Computed values

1. HN(CH3)2 adsorbed on the Al/Cu-terminated (001) surface of η2-CuAl, indexed with b < c < a: optB88-vdW//rev-vdW-DF2 (remark: the same calculation in rev-vdW-DF2 missed its lab check on binding energies) ΔG_ads (harmonic approximation, 200 °C, 10 Pa) -0.15 eV, ΔG_ads (harmonic approximation, 300 °C, 10 Pa) 0.10 eV, ΔG_ads (harmonic approximation, 400 °C, 10 Pa) 0.35 eV
2. Al(CH3)Cl2 adsorbate on Ni2Al3(10-11), Al-terminated: RPBE//rev-vdW-DF2 (remark: the same calculation in rev-vdW-DF2 missed its lab check on binding energies) ΔG_ads (harmonic approximation, 200 °C, 10 Pa) -0.30 eV, ΔG_ads (harmonic approximation, 300 °C, 10 Pa) -0.04 eV, ΔG_ads (harmonic approximation, 400 °C, 10 Pa) 0.21 eV
3. HCN* on Rh(100): RPBE//rev-vdW-DF2 (remark: the same calculation in rev-vdW-DF2 missed its lab check on binding energies) ΔG_ads (harmonic approximation, 200 °C, 10 Pa) -0.15 eV, ΔG_ads (harmonic approximation, 300 °C, 10 Pa) 0.10 eV, ΔG_ads (harmonic approximation, 400 °C, 10 Pa) 0.36 eV
4. ZrCp2Cl2 adsorbed on Si-terminated ZrSi2(021) (axes c < a < b): rev-vdW-DF2 (remark: this method missed its lab check on binding energies) ΔG_ads (harmonic approximation, 200 °C, 10 Pa) 0.32 eV, ΔG_ads (harmonic approximation, 300 °C, 10 Pa) 0.61 eV, ΔG_ads (harmonic approximation, 400 °C, 10 Pa) 0.89 eV
5. N(CH3)3 on the mixed aluminum/ruthenium-terminated RuAl (110) surface: r2SCAN+rVV10//rev-vdW-DF2 (remark: the same calculation in rev-vdW-DF2 missed its lab check on binding energies; the slab's lower magnetic state isn't used) ΔG_ads (harmonic approximation, 200 °C, 10 Pa) 0.05 eV, ΔG_ads (harmonic approximation, 300 °C, 10 Pa) 0.30 eV, ΔG_ads (harmonic approximation, 400 °C, 10 Pa) 0.55 eV
6. CH3CHCH2 adsorbate on D0₂₃-type ZrAl3(110), Al termination: rev-vdW-DF2 (remark: this method missed its lab check on binding energies) ΔG_ads (harmonic approximation, 200 °C, 10 Pa) 0.35 eV, ΔG_ads (harmonic approximation, 300 °C, 10 Pa) 0.61 eV, ΔG_ads (harmonic approximation, 400 °C, 10 Pa) 0.87 eV